At the r2SCAN+rVV10 level, Cu(111) bonded to corundum-type Al2O3(0001) (remark: this method failed a lab check: a work of adhesion's change between two substrates) shows a work of separation of 1.12 J/m2, a W_ad (capped at 2γ_metal) of 1.12 J/m2 and a wetting angle of 113 deg. Measurements on Cu on Al2O3 (α) find a work of adhesion of 0.475 J/m² (solid metal, hydrogen atmosphere, high temperature, contact angle).
At the r2SCAN+rVV10 level, a tetragonal HfO2(001)/cubic K2PtCl6(100) stack shows a work of separation of 0.416 J/m2, a smallest cross-interface atomic separation of 2.68 angstrom and a potential step due to the interface dipole of 0.974 eV.
At the r2SCAN+rVV10 level, a cubic CsPbCl3(110)/hexagonal ZnO(11-20) stack shows a work of separation of 0.612 J/m2, a smallest cross-interface atomic separation of 2.32 angstrom and a potential step due to the interface dipole of -0.342 eV.
At the r2SCAN+rVV10 with HSE06 band edges level, Fm-3m Au(111) on P63mc AlN(10-10) (remark: this method failed a lab check: a barrier's change between two metals on one substrate) shows an n-type Schottky barrier height of 3.18 eV and a p-type Schottky barrier height of 2.46 eV.
At the r2SCAN+rVV10 with HSE06 band edges level, orthorhombic CuSbS2(001) on an orthorhombic BiCuS2(001) substrate shows a valence band discontinuity ΔE_v (positive if higher in the film) of 0.115 eV and a conduction band discontinuity ΔE_c (positive if higher in the film) of 0.552 eV.
At the r2SCAN+rVV10 level, Fm-3m ThN(100) on Pnma NiSi(001) shows a work of separation of 2.73 J/m2, a smallest cross-interface atomic separation of 1.89 angstrom and an interfacial contact potential of -2.00 eV.
According to r2SCAN with HSE06 band edges, the Mg3Ta/amorphous HfSiO4 interface (remark: a learned potential made the glass; doubtful) has a p-type Schottky barrier height of 5.13 eV.
At the r2SCAN+rVV10 level, Fm-3m Ca(111) on R-3 CaSnF6(01-12) (remark: this method failed a lab check: work of separation) shows a work of separation of 4.99 J/m2.
At the r2SCAN+rVV10 with HSE06 band edges level, cubic LiZnN(110) contacted by cubic LaCd(110) (remark: this method failed a lab check: a barrier's change between two metals on one substrate) shows an n-type Schottky barrier height of 0.212 eV and a p-type Schottky barrier height of 1.69 eV.
According to r2SCAN+rVV10 with HSE06 band edges, TiO2(101) [P4_2/mnm] on a tetragonal MgF2(101) substrate, coincidence cell 3 has a valence band discontinuity ΔE_v (positive if higher in the film) of 3.29 eV and a conduction band discontinuity ΔE_c (positive if higher in the film) of -2.96 eV.
According to r2SCAN, YCu2Si2 [I4/mmm] has a calculated density of 5.80 g cm⁻³, an energy relative to the most stable decomposition products of -100 meV per atom, an E_coh per atom of 4.88 eV/atom and a D(E_F) of 0.23 per eV per atom.
At the r2SCAN+rVV10 level, Pm-3m TiTc(100) on Pnma SrCO3(001) (remark: this method failed a lab check: work of separation) shows a work of separation of 0.835 J/m2.
At the r2SCAN with HSE06 band edges level, Ta on CdTe(110) (remark: this method failed a lab check: a barrier's change between two contacts on one III–V crystal; this method failed a lab check: a barrier's change between two nitrides or other such compounds on Si or Ge) shows an n-type Schottky barrier height of -0.159 eV and a p-type Schottky barrier height of 1.40 eV.
According to r2SCAN+rVV10, a cubic Ta3Al2C(110)/cubic CaO(100) stack, coincidence cell 2 (remark: this method failed a lab check: work of separation) has a work of separation of 1.30 J/m2.
At the r2SCAN+rVV10 with HSE06 band edges level, Pmc21 AlInN2(010) [wurtzite (10-10)] on Cmcm BaPdS2(110) shows a valence band discontinuity ΔE_v (positive if higher in the film) of -0.774 eV and a conduction band discontinuity ΔE_c (positive if higher in the film) of 0.538 eV.
At the r2SCAN+rVV10 level, a tetragonal Bi2O2Se(101)/cubic GaSb(100) stack, coincidence cell 2 shows a work of separation of 0.826 J/m2, a smallest cross-interface atomic separation of 1.83 angstrom and a potential step due to the interface dipole of -0.775 eV.
At the a dielectric-dependent hybrid + spin-orbit coupling level, SrSnO3/SrTixGe1−xO3 (x = 0.25) (substrate: AgTaO3(001)) (remark: this method failed a lab check: barrier for electrons) shows a conduction band discontinuity ΔE_c (positive if higher in the second layer) of 0.274 eV.
At the HSE06 + spin-orbit coupling level, MgSe/GaAs (substrate: MgS0.5Se0.5(110)) (remark: this method failed a lab check: barrier for electrons) shows a conduction band discontinuity ΔE_c (positive if higher in the second layer) of -0.765 eV.
At the r2SCAN+rVV10 with HSE06 band edges level, tetragonal BaHBr(001) on a tetragonal BaHCl(001) substrate shows a valence band discontinuity ΔE_v (positive if higher in the film) of 0.506 eV and a conduction band discontinuity ΔE_c (positive if higher in the film) of 0.152 eV.
According to r2SCAN+rVV10, Ca2O2F2 [C2/m, No. 12] has a bulk modulus K of 98 GPa.
At the HSE06 + spin-orbit coupling level, ZnSe/ZnSe1−xTex (x = 0.125) (substrate: Zn0.9375Cd0.0625Se(001)) shows a conduction band discontinuity ΔE_c (positive if higher in the second layer) of 0.0247 eV, a valence band discontinuity ΔE_v (positive if higher in the first layer) of -0.240 eV, a computed energy gap of the first layer of 2.29 eV and a computed energy gap of the second layer of 2.07 eV.
At the r2SCAN+rVV10 level, a tetragonal HfO2(001)/hexagonal AlN(10-10) stack, coincidence cell 4 shows a work of separation of 2.32 J/m2, a smallest cross-interface atomic separation of 1.78 angstrom and a potential step due to the interface dipole of 0.664 eV.
At the r2SCAN+rVV10 with HSE06 band edges level, cubic HfO2(111) on a trigonal HfS2(0001) substrate shows a valence band discontinuity ΔE_v (positive if higher in the film) of -0.230 eV and a conduction band discontinuity ΔE_c (positive if higher in the film) of 3.36 eV.
At the r2SCAN+rVV10 level, Pm-3m LiTl(100) on Pm-3m TiIr3(100) shows a work of separation of 3.12 J/m2, a smallest cross-interface atomic separation of 2.52 angstrom and an interfacial contact potential of -2.30 eV.